[rev-vdW-DF2] orthorhombic MoF6 (remark: has imaginary modes): energy of a Im-3m polymorph relative to this structure = 0.026 eV/atom